| crystal | space group | case | theory | remark | result | experimental value |
|---|---|---|---|---|---|---|
| MnAl2GeO6 | R3, #146 | - | rigid-ion Morse (force field) | - | B_0 210 GPa | - |
| Hf4N3 | C2/m, #12 | (001) in-plane biaxial strain of -3%, no out-of-plane cell relaxation | SG4 | - | DOS near E_F (about ±0.2 eV) 0.309 states/eV per atom; elastic strain energy 44.00 meV/atom; average in-plane normal stress (+ tensile, − compressive) -19.42 GPa | - |
| Co8Fe4GaSi3 | Pm-3m, #221 | - | SevenNet-0 (machine-learned potential) | - | lowest optical phonon frequency at Γ (imaginary shown as negative) 59.87 cm-1 | - |
| La2CuN3 | Immm, #71 | ε_biax = -1.2% in the (100) plane | PBEsol | - | magnetic moment per atom 0.04 Bohr magnetons per atom | - |
| LaYCu4Si4 | Cmmm, #65 | - | r²SCAN | - | lattice parameter along the a axis 5.751 Å; b 9.890 Å; unit-cell parameter c 5.738 Å; calculated density 6.048 g cm⁻³; mean distance to the closest neighbouring atom 2.535 Å | - |
| Ca2FeMoO6 | P4/mmm, #123 | cell parameters taken from Sr2FeMoO6 | HSE06 | doubtful | computed electronic band gap 0.00 eV | - |
| V4Re3 | I4/mmm, #139 | - | OFR2 | doubtful: it includes the strain energy of another functional's geometry | enthalpy of formation -0.32 eV atom⁻¹ | - |
| L12 VPt3 | - | under an applied pressure of 3 GPa | PBEsol | - | DOS near E_F (about ±0.2 eV) 1.054 states/eV per atom; spin polarization around the Fermi energy 73.69 %; maximum atom-resolved spin moment 1.382 μ_B | VPt3 (phase not stated) at ambient pressure: ordered moment 1 μB (for V, 1.7 K, atomically ordered) |